According to HSE06 hybrid DFT, AlB2-type BaGa2 (space group P6/mmm, no. 191) (r2SCAN-relaxed structure) has a v_F (Fermi-surface average) of 5.31 ×10⁵ m/s. According to r2SCAN-D4//ωB97X-D3(BJ), the gas-phase DEA reaction SiF2(SH) + e⁻ → SiF(SH)⁻ + F (remark: not checked against measurements) has a thermochemical threshold at 0 K of 4.10 eV. At the DFT-LDA level, wurtzite ZnO with Ca on 41.7% of the cation sites (stress-free, one quasi-random Zn28Ca20O48 cell) (remark: not checked against measurements) shows a thickness-mode electromechanical coupling coefficient kt² of 36.0 %. According to DFT (PBEsol), the (221) Al surface (space group Fm-3m, no. 225) (off-cut from (111), not reconstructed) (remark: not checked against measurements) has a surface energy γ of 1.11 J/m². As measured, Al (fcc, Fm-3m) has a mean surface energy of 1.1 J/m². According to r2SCAN+rVV10, methoxo(methyl)bis(methylcyclopentadienyl)hafnium adsorbed on H-terminated Si(100)-(2×1), one H per surface dimer atom (lateral cell area: 1.18 nm²) has a shortest hafnium–hydrogen distance, from the molecule to the surface of 3.40 Å. According to r2SCAN meta-GGA, an O atom (bonded to 2 Ga and 2 Zn; 3.09 Å from the defect) at an O vacancy holding one H (charge +1; as H on metal; the missing O was bonded to 2 Ga and 1 Zn; nearest metals Ga at 1.8 Å, Zn at 1.9 Å, Zn at 2.5 Å, Ga at 3.2 Å and Zn at 3.6 Å) in amorphous Ga-Zn oxide (Ga:Zn = 1:2) (remark: not checked against measurements; a learned potential made the glass; includes a lasting rearrangement of the glass; without the cell's charged background, about 0.2 eV higher per unit of positive charge; with the core hole its sign may differ) has a ΔE_B(O 1s, initial state) with respect to the pristine-film O average of 0.16 eV and an initial-state chemical shift of the O 1s XPS binding energy from the same atom's defect-free value of -0.10 eV. At the r2SCAN (VASP) level, Si on P's site at the intrinsic stacking fault on (111) in AlP (space group F-43m, no. 216) (in the q = -1 charge state) (remark: not checked against measurements; uncertain by about 0.005 eV from the potential step across the fault) shows a dopant segregation energy at the site closest to the fault plane, taken from the side of the polar fault with the lower dopant energy, negative values meaning segregation is favored of 0.013 eV and a dopant segregation energy at the most favorable site near the fault, taken from the side of the polar fault with the lower dopant energy, negative values meaning segregation is favored of -0.009 eV. According to r2SCAN+rVV10, the reaction Ru(tmm)(CO)3 → Ru(tmm)(CO)2* + CO (Ru(tmm)(CO)3 = tricarbonyl(trimethylenemethane)ruthenium) at a full inhibitor layer of acetylacetone (enol) (bound by Hacac + OH* → C5H7O2* + H2O; 3.6 per nm²) on OH-terminated amorphous Al2O3 (7.2 OH nm⁻²) (lateral cell area: 1.11 nm²) (remark: not checked against measurements; a higher saddle may lie on the way; a surface atom is drawn up, over an unknown barrier; an unconfirmed saddle; one patch of a glass that a learned potential made; the slab has a lower form) has an E_TS − E(separated reactants) of 2.20 eV, an activation energy from the adsorbed state of 2.77 eV and a TS energy on the inhibited surface relative to that on the uninhibited surface, each at its best site of 1.42 eV.